| crystal | case | functional | remark | result |
|---|---|---|---|---|
| CH3O(ads) → HCHO(ads) + H(ads) on Si-terminated PtSi(011) (axes b < a < c) | - | RPBE//rev-vdW-DF2 | - | forward activation barrier from the adsorbed reactant 1.44 eV |
| zero-bias MIM junction of FE Hf0.5Zr0.5O2(001) (Pca2_1) with W(110) on both sides | 8 cation planes thick, ordered alloy, bcc W strained to fit the film, abrupt single-domain model, polarization counted from cubic fluorite, with 1/2 O removed and 1/2 N added for each outermost cation at its top interface, polarized toward the top interface | r2SCAN+rVV10 | not checked against measurements | film-center-to-bulk ratio of out-of-plane polarization 95 % |
| hydroxylated m-ZrO2(-111) at a bridging OH coverage of 4.5 nm⁻² | surface O atom (bonded to H and Zr; accepting an H bond from N; 0.8 Å above the adsorbate-free surface's top heavy atom) beside intact adsorbed aniline, coverage 0.75 per nm² | r2SCAN on r2SCAN+rVV10 geometries | a bond of the surface opens | O Bader charge (ground state) -1.28 e; final-state Bader charge of O, including the core-hole charge -0.79 e |
| MgCu2-type Al2La | r2SCAN structure | LAK | - | ρλ at constant λ 16.8 ×10⁻¹⁶ Ω m² |
| clean (0001) surface of ruthenium | reaction Ru(dmbd)(CO)3 → C9H9O3Ru* + H* (by C-H scission; Ru(dmbd)(CO)3 = tricarbonyl(2,3-dimethylbutadiene)ruthenium) at a full inhibitor layer of acetylacetone (enol) (bound by Hacac → C5H7O2* + ½ H2; 2.5 per nm²), 1.57 nm² cell, gas at 10 Pa | transition-state theory on optB88-vdW//r2SCAN+rVV10 | not checked against measurements; a product has no bond to the surface, and might desorb; an unconfirmed saddle; its electronic state is in doubt; with estimated vibrations | log10 of the reverse rate constant in s⁻¹ at 250 °C 5.8 |
| amorphous WO3 with 4.1 OH per nm² (a model of tungsten's native oxide) | bis(ethylcyclopentadienyl)ruthenium adsorbed on a full inhibitor layer of butylphosphonic acid (bound by BuPO3H2 + OH* → PC4H10O3* + H2O; 1.4 per nm²), 1.46 nm² cell | optB88-vdW//r2SCAN+rVV10 | not checked against measurements; its electronic state is in doubt; one patch of a glass that a learned potential made | molecular E_ads, negative for exothermic adsorption -1.23 eV |
| reaction CoCp2* → Co(cyclo[CCHCHCHCH])(Cp)* + H* on Al/Co-terminated CoAl(110) | - | harmonic transition-state theory on RPBE//rev-vdW-DF2 | - | log10 of the reactive uptake coefficient per gas-surface collision at T = 300 °C -6.7 |
| the gas-phase dissociative electron attachment e⁻ + SiH3(CH2SiMe3) → SiH2(CH2SiMe3) + H⁻ | - | PBE0-D3(BJ)//ωB97X-D3(BJ) | not checked against measurements | thermodynamic threshold energy at 0 K 3.10 eV |